Relaxed structures from a DFT study of the aqueous cleavage of the Si-Si bond of SiH(SiH3)2-SiH3 (a cluster model of silicon) by HF2⁻; 4 further explicit waters

They can include metastable forms and fragments. Learned potentials proposed many of the starting structures.

The reactants' complex (2 F, 19 H, 4 O and 4 Si atoms, charge -1, singlet), relaxed in B3LYP-D4 in a continuum of water:
29
pbc="F F F"
Si -2.261 -0.263 2.128
Si -0.903 0.83 0.561
Si -2.137 2.41 -0.656
Si 0.863 1.914 1.658
F 0.015 -0.375 -3.344
F 0.436 -2.373 -2.295
O 2.478 -1.313 -0.824
O 1.521 -2.144 1.606
O -0.647 -3.173 0.091
O 1.971 1.122 -2.172
H -1.467 -1.221 2.941
H -3.358 -1.008 1.456
H -2.87 0.736 3.047
H -0.351 -0.168 -0.387
H -2.688 3.445 0.258
H -3.27 1.769 -1.375
H -1.268 3.085 -1.658
H 1.738 2.621 0.685
H 0.325 2.914 2.618
H 1.694 0.938 2.415
H 0.191 -1.328 -2.854
H 1.798 -1.784 -1.356
H 2.392 -0.384 -1.132
H 1.369 -1.412 2.22
H 1.912 -1.73 0.796
H 0.029 -2.823 0.71
H 1.207 0.695 -2.619
H 1.605 1.902 -1.73
H -0.324 -2.884 -0.789

The products' complex (2 F, 19 H, 4 O and 4 Si atoms, charge -1, singlet), relaxed in B3LYP-D4 in a continuum of water:
29
pbc="F F F"
Si 2.631 2.042 -0.212
Si 0.544 0.968 -0.305
Si -1.08 1.696 -1.842
Si 2.816 -2.376 0.4
F 1.136 -0.333 -1.385
F -0.079 2.291 0.839
O -0.679 -2.318 -1.938
O -1.697 -2.557 0.663
O -3.338 -0.382 0.962
O -2.083 1.56 2.427
H 2.505 3.466 -0.638
H 3.681 1.423 -1.069
H 3.162 2.067 1.182
H 0.181 -0.033 0.729
H -0.954 3.162 -2.086
H -1.013 1.026 -3.172
H -2.46 1.479 -1.317
H 3.029 -2.64 -1.042
H 3.233 -0.995 0.739
H 3.65 -3.326 1.184
H -2.902 0.337 1.486
H 0.005 -1.631 -1.803
H -1.071 -2.433 -1.043
H -0.889 -2.372 1.168
H 1.396 -2.584 0.761
H -2.649 2.334 2.571
H -3.468 0.003 0.082
H -2.267 -1.759 0.8
H -1.342 1.885 1.861

An intermediate (2 F, 19 H, 4 O and 4 Si atoms, charge -1, singlet), relaxed in B3LYP-D4 in a continuum of water:
29
pbc="F F F"
Si 0.372 0.855 -1.375
Si 0.903 2.01 0.592
Si 3.245 2.282 -0.142
Si 1.607 0.775 2.453
F -3.864 -0.652 0.016
F -0.943 1.913 1.18
O -0.68 -3.01 -1.642
O -2.07 -0.377 1.514
O -3.122 -1.921 -2.225
O -0.26 -2.251 0.938
H 1.319 -0.283 -1.555
H 0.562 1.75 -2.554
H -1.007 0.303 -1.473
H 0.73 3.489 0.674
H 4.028 3.219 0.734
H 4.087 1.039 -0.18
H 3.409 2.863 -1.518
H 0.567 0.463 3.474
H 2.146 -0.533 1.974
H 2.728 1.455 3.164
H -0.027 -2.593 -2.224
H -1.546 -2.597 -1.893
H -0.364 -2.518 -0.013
H -1.642 0.52 1.384
H -3.018 -0.515 0.712
H -3.044 -1.25 -2.92
H -3.409 -1.423 -1.423
H -1.367 -1.058 1.303
H 0.659 -1.955 1.024

An intermediate (2 F, 19 H, 4 O and 4 Si atoms, charge -1, singlet), relaxed in B3LYP-D4 in a continuum of water:
29
pbc="F F F"
Si -0.014 -2.546 -1.095
Si 0.846 -1.135 0.574
Si 3.146 -1.371 0.988
Si 1.763 0.537 -2.404
F -0.704 3.418 0.178
F 0.088 -1.646 1.988
O -1.135 1.936 -1.61
O -1.267 2.318 2.57
O -2.374 -0.14 2.08
O -2.677 -0.028 -0.629
H -1.126 -3.375 -0.554
H -0.517 -1.789 -2.267
H 1.062 -3.465 -1.552
H 0.402 0.272 0.497
H 3.758 -2.281 -0.014
H 3.835 -0.056 0.925
H 3.384 -1.949 2.342
H 1.89 -0.509 -1.263
H 3.176 1.086 -2.223
H 2.098 -0.456 -3.513
H -1.691 1.181 -1.261
H -0.261 1.536 -1.927
H -0.894 2.73 -0.647
H -1.874 2.926 3.02
H -1.07 2.747 1.705
H -1.648 -0.766 2.241
H -1.987 0.748 2.288
H -3.614 0.155 -0.796
H -2.594 -0.079 0.36
